Calculated properties

Ba₂Ag₅LaSe₅S (Cm, #8), +1% biaxial strain in the (010) plane, other dimensions held; DFT (PBEsol); lowest ω_opt(Γ) (< 0 if imaginary): 34.20 cm-1
CSi₃ (P6̄m2, #187), +2.25% biaxial strain in the (0001) plane; hybrid DFT (HSE06) (remark: without LO-TO splitting); highest-frequency Γ mode without LO–TO splitting: 774 cm-1
platinum cobalt nickel silicide PtCoNi₂Si₂ (P4mm, #99), on the lattice of PtPdNi2Si2; hybrid DFT (HSE06); mean density of states in a window of roughly ±0.2 eV centred on EF: 0.125 states/eV per atom; spin polarization near the Fermi level: 35.22 %; maximum site-projected spin moment: 1.508 μB
BaCa2Zn2 (Cmmm); DFT (PBEsol); volume per atom: 31.8 Å³/atom
cadmium lead sulfide CdPb₂S₃ (Immm, #71), on the lattice of MgPb2S3; DFT (r2SCAN); lowest ω_opt(Γ) (< 0 if imaginary): 22.90 cm-1
Ta-Nb-Au compound Ta₃Nb₂Au (P4/mmm, #123); SevenNet-l3i5 (machine-learned potential) (remark: doubtful: it relaxed to a cell whose proportions differ from the given one's by over 8%); bulk modulus B0: 189 GPa
iron aluminum germanide FeAlGe (P4/nmm, #129), +6.75% shear strain between [110] and [001]; MS-PBEl; mean density of states in a window of roughly ±0.2 eV centred on EF: 0.515 states/eV per atom; strain-induced change in total energy: 10.04 meV/atom; shear stress τ: 4.501 GPa
B₅PAsSb₃ (R3m, #160), +1.5% biaxial strain in the (10-10) plane, other dimensions held; B3LYP; theoretical smallest valence-to-conduction band gap at the same k-point: 2.174 eV
cadmium oxide CdO (I4/m, #87), +1.2% uniaxial strain along [100]; hybrid DFT (HSE06); theoretical smallest valence-to-conduction band gap at the same k-point: 1.598 eV; strain-induced change in total energy: 0.476 meV/atom; tension-positive uniaxial stress: 0.681 GPa [experiment: unstrained CdO (Fm-3m): smallest direct gap = 2.3 eV (approximate)]
lanthanum aluminum fluoride LaAlF₆ (Fm3̄m, #225); SevenNet-l3i5 (machine-learned potential); volume per atom: 18.1 Å³/atom
KRbLi₂Cd₂O₄ (Cm, #8); DFT (PBEsol); bulk modulus B0: 63 GPa
radium magnesium bismuth hydride RaMgBiH (P3m1, #156); PET-MAD-S 1.6 (machine-learned potential); bulk modulus B0: 35 GPa